Computed values

* Q³ α-cristobalite SiO2(101) surface (4.9 SiOH nm⁻²), band of the antisymmetric N-C stretch of CH3 bonded to N (mixed with the rock of CH3 bonded to N; the lower in wavenumber of 2 such; one mode per cell) at the reacting site after the step O-H* + HfCp(NMe2)3 → O-Hf(C5H5)(NMe2)2* + HNMe2, 1.6 nm² cell: r²SCAN+rVV10 (remark: such values missed their lab check in r2SCAN+rVV10; the product may have lower forms) harmonic wavenumber 1132 cm-1